Task: estimate the DFT (PBE) result for NiCu5 [C2/m].
Answer: average DOS within approximately ±0.2 eV of the Fermi level 0.421 states/eV per atom

Task: estimate the DFT (PBEsol) result for a (001)-oriented surface of ZrGe2 [Cmcm] (film thickness 9.4 Å) (remark: doubtful).
Answer: average DOS within approximately ±0.2 eV of the Fermi level 0.359 states/eV per atom

Task: estimate the DFT (PBE) result for the (001) surface of Ti3CuAl2 [P2/m] (20.4 Å film).
Answer: average DOS within approximately ±0.2 eV of the Fermi level 0.971 states/eV per atom, spin polarisation near the Fermi level 2.75 % and maximum spin magnetic moment on a single atom 0.617 μ_B

Q: What does vdW-DF-C09 give for a (110)-oriented surface of LuAuSn [F-43m] (film thickness 9.4 Å)?
A: The average DOS within approximately ±0.2 eV of the Fermi level is 0.443 states/eV per atom.

Q: What does DFT (PBEsol) give for a (110)-oriented surface of BaPbSO6 [F-43m] (film thickness 5.9 Å) (remark: doubtful: the cells may differ in a second way, such as a distortion that only some of them made, so their differences needn't come from the stated change)?
A: The average DOS within approximately ±0.2 eV of the Fermi level is 1.311 states/eV per atom.

Q: What does r2SCAN meta-GGA give for ordered TiSi0.5Ge0.5 [C2/m]?
A: The average DOS within approximately ±0.2 eV of the Fermi level is 0.512 states/eV per atom.

Task: estimate the DFT (PBEsol) result for a slab cut parallel to the (110) plane of LaAu (ca. 10 Å thick).
Answer: average DOS within approximately ±0.2 eV of the Fermi level 0.915 states/eV per atom

Q: What does DFT (PBE) give for a (110)-oriented surface of Co2FeAl [P4/mmm] (film thickness 4.0 Å)?
A: The average DOS within approximately ±0.2 eV of the Fermi level is 1.182 states/eV per atom, the spin polarisation near the Fermi level is -54.25 % and the maximum spin magnetic moment on a single atom is 2.749 μ_B.